Within r²SCAN, the (170) surface of CaIrSn2 (space group Cmcm) is found to have an E_vac − EF of 3.5 eV.

Bi₂AsS₂ (space group C2/m, #12) was studied in perturbation theory (r2SCAN), where its high-frequency dielectric constant used as input to AMSET equals 15.1.

Within r2SCAN+rVV10, ZnSnSbP (space group I2₁2₁2₁, #24) is found to have a V/N of 26 A^3/atom.

HfSnO₄ (space group Cmmm, #65) was studied in HSE, where its theoretical lowest direct bandgap equals 4.17 eV.

Within HSE, AgCuInGaTe₄ (space group I-4, #82) is found to have a lattice contribution to the a-axis thermal conductivity at 300 K (HSE06 + BTE) of 3.80 W/(m K), a lattice thermal conductivity along the b axis at 300 K from the Boltzmann transport equation with HSE06 of 3.80 W/(m K), a c-axis κl at T = 300 K obtained by solving the BTE at the HSE06 level of 3.81 W/(m K), a cutoff MFP giving half of the total lattice thermal conductivity at 300 K by the BTE with the HSE06 hybrid functional of 146.0 nm, an average lattice thermal conductivity without isotope scattering at 300 K from the Boltzmann transport equation using HSE06 of 3.82 W/(m K) and a Γ_4ph/Γ_total of heat-carrying modes (300 K, BTE, HSE06) of 18.2 %.

AgMgInSe₃ (space group Cm, #8) was studied in r2SCAN+rVV10, where its highest principal lattice thermal conductivity (LTC) at 300 K from an r2SCAN phonon BTE calculation equals 1.52 W/(m K).

In₂S (space group P-3m1, #164) was studied in r2SCAN+rVV10, where its V/N equals 25 A^3/atom.

Within r2SCAN+rVV10, Hg2Zn2Te3Se (space group C2) (remark: with spin-orbit coupling) is found to have an energy above the convex hull of competing phases of 41 meV atom⁻¹.